[HSE] C [Fd3̄m], complex of a substitutional S dopant and a monovacancy, in the lowest form on its migration path (remark: the same calculation in r2SCAN missed its lab check): relaxation volume in charge state 0 = 1.0 Å3
[r2SCAN on r2SCAN+rVV10 geometries] GaN(0001), with OH on three in four of the top Ga atoms and H2O on the rest, surface O atom (bonded to H and Ga; accepting 2 H bonds from O, donating an H bond to F; 0.1 Å below the adsorbate-free surface's top heavy atom) beside reacted MoF6 (turned into F6MoO (with O from the slab, on Ga)), coverage 0.95 per nm² (remark: the slab has an unscreened polarization field; the surface is metastable, as it has a lower form; other products may be lower): ground-state QTAIM charge of O = -1.32 e, O Bader charge (core-hole state, incl. hole charge) = -0.80 e
[HSE] alpha-Al₂O₃ [R3̄c], complex of C at the Al position and Mg at the Al position, charge -1, spin 1/2, about C1 symmetry, nucleus: O with 1 C at 1.41 Å and 3 Al at 1.95 to 2.13 Å, 1.41 Å from the atom with the most spin: isotropic part of the ¹⁷O hyperfine tensor = -33.9 MHz, ¹⁷O anisotropic hfi parameter (A∥ − a)/2 = -10.8 MHz, C_Q(¹⁷O) = -8.84 MHz, EFG asymmetry (V_xx − V_yy)/V_zz = 0.25, net unpaired spin inside the atomic Voronoi polyhedron = 0.054 electrons, PAW-sphere s spin population of the atom = 0.003 electrons
[r2SCAN on r2SCAN+rVV10 geometries] Ir(111)-(2×2) with 0.25 ML of O in fcc sites, C atom (bonded to H and 2 C, and to Ir of the surface; one of 3 alike) of intact adsorbed CpH, coverage 0.98 per nm² (remark: a bond of the surface opens): ground-state QTAIM charge of C = -0.12 e, C Bader charge (core-hole state, incl. hole charge) = -1.13 e, adsorbate's uptake of Bader electrons in response to core ionisation (overstates the charge transfer) = 0.82, initial-state C 1s CLS range over like atoms (max − min) = 0.50 eV